First-principles data

[DFT (PBEsol)] MoSiC2 [P3m1], P3m1 order with 38% unlike pairs: electronic density of states near the Fermi level (within about 0.4 eV) = 0.428 states/eV per atom